Simulation summary

[r2SCAN meta-GGA] m-zirconium(IV) oxide, Pt diffusing interstitially, path: the lowest for long-range travel along one line, charge +2 (remark: a rival form or path lies close; not checked against measurements): energy barrier to migration with the cell volume changed hydrostatically by -1.5% = 3.819 eV, energy barrier to migration with the cell volume changed hydrostatically by +1.5% = 3.624 eV, diffusion barrier at -2% equibiaxial strain in the (001) plane = 3.670 eV, diffusion barrier at +2% equibiaxial strain in the (001) plane = 3.592 eV, migration energy at -1% strain under uniaxial stress along [100] = 3.608 eV, migration energy at +1% strain under uniaxial stress along [100] = 3.840 eV